Simulation summary

tetragonal Y2MnAsO8 [I-4m2] by r2SCAN → net magnetization 0.2 μB/atom
(1 1 0)-oriented Heusler Co2MnGa surface [Fm-3m], film thickness 6.0 Å by PBEsol → net magnetization 1.1 μB/atom
monoclinic Mg2Ga2AlVS6Se2 [Cm] by HSE06 → net magnetization 0.1 μB/atom
(1 0 0)-oriented tetragonal CeRuAsO surface [P4/nmm], film thickness 4.1 Å by PBEsol → net magnetization 0.1 μB/atom
TiAuZn2, (110)-oriented film, thickness ≈ 9 Å, Ag substituted for the outermost Zn by HSE06 → net magnetization 0.1 μB/atom
tetragonal RbGdTe4 [P4/nbm] by HSEsol → net magnetization 1.2 μB/atom
WMoGe4, (110) film, about 9 Å thick, with V for the outermost Mo by r2SCAN → net magnetization 0.2 μB/atom
(11-20)-oriented trigonal Ir2InO6 surface [P-31m], film thickness 7.7 Å by PBEsol (remark: doubtful: the cells may differ in a second way, such as a distortion that only some of them made, so their differences needn't come from the stated change) → net magnetization 0.0 μB/atom
(1 0 0)-oriented tetragonal CoNi2Cu surface [I4/mmm], film thickness 7.0 Å by mTASK → net magnetization 0.9 μB/atom
(1 1 0)-oriented monoclinic CrRh2Te4 surface [C2/m], film thickness 11.3 Å by PBEsol → net magnetization 0.4 μB/atom
Cs2ScCoBr6 [P-3m1], (10-10) surface, 19.7 Å film by PBEsol → net magnetization 0.2 μB/atom
(1 1 0)-oriented tetragonal Ir2CoZn surface [P4mm], film thickness 3.8 Å by PBEsol → net magnetization 0.6 μB/atom
AgNiO2, (100) film, about 10 Å thick (on the ordered crystal's own axes), with Se for the outermost O by HSE06 (remark: doubtful: the k-mesh, or the interpolation on it, may be too coarse) → net magnetization 0.3 μB/atom
VTe5 [Cmcm], sheet, 2 layers by rVV10 → net magnetization 0.2 μB/atom
monoclinic MnAu6Ag2 [C2/m] by PBEsol → net magnetization 0.5 μB/atom
monoclinic Mn3FeB4 [Pm] by r2SCAN → net magnetization 1.0 μB/atom
Fe4Ni5, (100)-oriented film, ~11 Å thick ({110} of the parent cubic lattice), outermost Fe replaced by Mn by HSE06 → net magnetization 1.9 μB/atom
(1 0 0)-oriented tetragonal MnPt7Ge2 surface [I4/mmm], film thickness 7.9 Å by HSE06 → net magnetization 0.5 μB/atom
Cs2MgMnF6 [P4/mmm] by PBEsol → net magnetization 0.5 μB/atom
rhombohedral Ag2MoBr6 [R-3], two-dimensional (2D) nanosheet, 2L by optB86b-vdW+SOC → net magnetization 0.2 μB/atom
(1 1 1)-oriented cubic MnIr3 surface [Pm-3m], film thickness 8.7 Å by HSE06 → net magnetization 0.9 μB/atom
Mn6Ga5Al [Cmmm], (010) surface, 17.1 Å film by r2SCAN → net magnetization 1.5 μB/atom
(0 1 0)-oriented orthorhombic IrF4 surface [Fdd2], film thickness 16.7 Å by PBEsol → net magnetization 0.3 μB/atom
RhCo2Ni [I4/mmm] by PBEsol → net magnetization 1.3 μB/atom